Sc6Si2Se3S (C2/m); r²SCAN; colour CIELAB (L*) 69; colour CIELAB (a*) 1; colour CIELAB (b*) 8; colour CIELAB (C*) 8
AlCuYb (P-62m); r²SCAN; colour CIELAB (L*) 79; colour CIELAB (a*) 2; colour CIELAB (b*) 4; colour CIELAB (C*) 5
BaIn$_{2}$SnZn (I4mm); r²SCAN; colour CIELAB (L*) 82; colour CIELAB (a*) 1; colour CIELAB (b*) -3; colour CIELAB (C*) 3
LaPdSb$_{2}$ (P4/nmm); r2SCAN+rVV10; colour CIELAB (L*) 72; colour CIELAB (a*) -2; colour CIELAB (b*) 2; colour CIELAB (C*) 3
Ag$_{8}$SrZn$_{4}$ (I4/mmm); r²SCAN; colour CIELAB (L*) 92; colour CIELAB (a*) -1; colour CIELAB (b*) 3; colour CIELAB (C*) 3
Ge$_{4}$La$_{2}$RhZn$_{3}$ (P-4m2); r²SCAN; colour CIELAB (L*) 82; colour CIELAB (a*) -2; colour CIELAB (b*) 6; colour CIELAB (C*) 7
Y2ZnSe (Cmcm); r²SCAN; colour CIELAB (L*) 72; colour CIELAB (a*) 8; colour CIELAB (b*) 24; colour CIELAB (C*) 25
Mo$_{3}$RhV$_{4}$ (Pmmm); r²SCAN; colour CIELAB (L*) 83; colour CIELAB (a*) 3; colour CIELAB (b*) 3; colour CIELAB (C*) 4